Computed values

compound & system & functional & remark & energy penalty for substitutional occupancy by B relative to its most stable state there [eV] & excess energy of B on an interstitial site over the most favorable B configuration there [eV] \\
\hline
B diffusion along the Rh(111)/Si-terminated 3C-SiC(111) coincidence interface & matched at 4:3 surface cells, rotated by 30°, SiC strained by 0.7% and 0.7% & DFT-PBEsol & the same calculation in r2SCAN missed its lab check; an idealized interface & 1.19 & 0.00 \\
diffusive transport of boron along the Σ5[001](310) symmetric tilt GB in molybdenum (bcc) & - & DFT-PBEsol & the same calculation in r2SCAN missed its lab check & 2.14 & 0.00 \\
migration of boron in the plane of the coincidence interface between Ir(111) and the Ti-terminated (111) face of TiN & matched at 16:13 surface cells, rotated by 13.9°, TiN strained by 0.8% and 0.8% & DFT-PBEsol & the same calculation in r2SCAN missed its lab check; an idealized interface & 1.08 & 0.00 \\